First-principles data

V$_{2}$MnRh in #123 by r2SCAN => absolute value of eQV_zz/h at the manganese nucleus 4.67 MHz, highest Mn NQR frequency 1.40 MHz, principal EFG component V$_{zz}$ at the Rh site 0.15 ×10²¹ V/m², rhodium electric field gradient (EFG) asymmetry parameter 0.00